First-principles data

MS-B86bl predicts that the (11-20) surface of ZrTi3C2S2 (P3m1) (8.1 Å film) has a computed band gap of 0.00 eV. hybrid DFT (HSE06) gives ordered Ba0.75Ca0.25Se (Cmmm, orthorhombic) a computed band gap of 2.79 eV.